tetragonal ScYN2 (space group P4/mmm) (constrained to the ScInN2 lattice) was studied in PBEsol0 (remark: doubtful: the step to a band edge, which was taken from another method's bands, may not hold here), where its calculated min. direct gap equals 1.508 eV.

Within WC, tetragonal Cs2RbI3 (space group I4/mmm) is found to have a calculated min. direct gap of 3.909 eV.

A sheet of GeSc2SeTe3 (-0.5% biaxial strain in its plane) was studied in HSEsol, where its calculated min. direct gap equals 1.041 eV.

Within HSE06@PBE, orthorhombic Mg6CdZnS8 (space group Cmmm) is found to have a calculated min. direct gap of 1.996 eV.